First-principles data

* O_i in a-InGaZnO4 (quench rate 3 K/ps), charge 0, as a peroxide ion, with O bonded to Ga at 1.89 Å, Zn at 2.01 Å, Ga at 2.27 Å, and O bonded to Ga at 1.96 Å, Zn at 2.26 Å: r2SCAN (remark: a learned potential made the glass) O–O bond length 1.512 angstrom, highest local vibrational mode frequency of the defect (harmonic, frozen host) 851 cm-1, average partial charge of that oxygen from Bader analysis -0.72 e
* interstitial O in amorphous Ga-Zn oxide (Ga:Zn = 1:2), charge 0, as a peroxide ion, with O bonded to Ga at 1.89 Å, Zn at 1.98 Å, and O bonded to Zn at 1.96 Å, Zn at 1.98 Å: r2SCAN (remark: a learned potential made the glass) O–O bond length 1.498 angstrom, highest local vibrational mode frequency of the defect (harmonic, frozen host) 842 cm-1, average partial charge of that oxygen from Bader analysis -0.71 e